DFT results

crystal	symmetry	case	method	substitution energy [eV]
InAl3B2P6	P1	Ge substituting for In, 1 in 4	HSE06	0.80